Simulation summary

formula & space group & system & theory & remark & result \\
\hline
CdGe4Te4Se & P3m1 & - & r2SCANh & - & electronic contribution to the dielectric constant 19.75; frequency of the lowest Γ-point optical mode 22 cm-1; highest Γ-point phonon frequency including LO–TO splitting 194 cm-1 \\
NaAlF4 & Cmcm & - & r2SCAN+rVV10 & - & ρ 3.00 g cm⁻³; E_hull (compound itself excluded from the hull) 7 meV/atom; cohesive energy 5.04 eV atom⁻¹ \\
Tl2GaAlTe4 & I-42m & (110) face & r2SCAN+rVV10 & may be polar & surface energy 0.61 J/m2 \\
ScHfZnGa3Al10 & P4mm & - & DFT (PBEsol) & - & formation energy from the elements -0.19 eV atom⁻¹ \\
CuAu3Ga3AlTe8 & P-4 & - & DFT (r2SCAN) & - & formation energy from the elements -0.30 eV atom⁻¹ \\
HfTiO4 & Cmmm & - & hybrid DFT (HSE06) & - & net spin moment 0.00 Bohr magnetons per atom \\
Mg3Al2Si6O18 & Cccm & - & r2SCAN, of the electrons alone, at long wavelengths & - & birefringence δ 0.009; index of refraction 1.528 \\
Li3Cr(PO4)2 & C2/m & - & r2SCAN+U & - & formation energy from the elements -2.57 eV atom⁻¹ \\
Zn5Sn3VN9 & P21 & - & hybrid DFT (HSE06) & - & calculated minimum direct band gap 2.21 eV \\
CaAu2Si2 & I4/mmm & (112) face & DFT (PBEsol) & - & electron work function 4.39 eV \\
K5NaNi4O8 & Amm2 & - & r2SCAN+U & the magnetic order is undecided & maximum local magnetic moment 0.81 Bohr magnetons; μ_0M_s 0.08 T; energy by which FM order is favored over the best competing order -0.1 meV per magnetic atom \\
SrHfV2O8 & C2/c & - & r2SCAN+U & - & atomic volume 15.2 Å3/atom \\